Computed values

the Y-Sc-Au compound Y15ScAu16 (space group Fm-3m, cubic) was studied in GGA-PBEsol, where its calculated density equals 10.61 g/cm³, its E_hull (compound itself excluded from the hull) equals 34 meV atom⁻¹ and its density of states at the Fermi level equals 0.53 per eV per atom. CdPuO4 (space group Cmmm) was studied in r²SCAN, where its calculated density equals 8.34 g/cm³, its E_hull (compound itself excluded from the hull) equals -3 meV atom⁻¹ and its cohesive energy of the solid equals 4.83 eV/atom. In the lab, BeTe (F-43m) shows a density of 5.09 g/cm³ (zincblende, calculated (X-ray) density) and a cohesive energy of 661 kJ/mol, or 3.43 eV per atom (heats of formation). Within r²SCAN, zinc blende beryllium telluride is found to have a calculated density of 4.99 g/cm³, an E_hull (compound itself excluded from the hull) of -465 meV atom⁻¹ and a cohesive energy of the solid of 3.50 eV/atom. Within r²SCAN+rVV10, zinc beryllium sulfide (ZnBe2S3) (space group Fdd2, orthorhombic) is found to have a calculated density of 3.13 g/cm³, an E_hull (compound itself excluded from the hull) of 17 meV atom⁻¹ and a cohesive energy of the solid of 4.25 eV/atom. La2Ga2Ge (space group Cmcm) was studied in r²SCAN, where its calculated density equals 6.50 g/cm³, its E_hull (compound itself excluded from the hull) equals 10 meV atom⁻¹, its cohesive energy of the solid equals 4.35 eV/atom and its density of states at the Fermi level equals 0.39 per eV per atom. In experiments on BiAlO3 (R3c), the density is 8.201 g/cm³ (perovskite, from unit-cell volume). rhombohedral perovskite BiAlO3 was studied in r²SCAN+rVV10, where its calculated density equals 8.59 g/cm³, its E_hull (compound itself excluded from the hull) equals 29 meV atom⁻¹ and its cohesive energy of the solid equals 5.29 eV/atom. silver indium tin selenide (AgInSnSe4) (space group I-4, tetragonal) was studied in r²SCAN, where its calculated density equals 5.44 g/cm³, its E_hull (compound itself excluded from the hull) equals 1 meV atom⁻¹ and its cohesive energy of the solid equals 3.15 eV/atom. Within r²SCAN, the Sr-Au-Cd compound Sr4AuCd3 (space group Pmm2, orthorhombic) is found to have a calculated density of 5.41 g/cm³, an E_hull (compound itself excluded from the hull) of 24 meV atom⁻¹, a cohesive energy of the solid of 2.16 eV/atom and a density of states at the Fermi level of 0.81 per eV per atom.